{"formula": "2H-silver aluminate", "case": "(11-20) face, film thickness 5.8 Å", "xc": "HSE06@PBE", "calculated E_g^dir [eV]": 2.869}
{"formula": "MoSeTe", "sg": "P-3m1", "case": "free-standing 2D crystal, layer count 3", "xc": "PBE+D2", "cleavage energy [J/m²]": 0.48}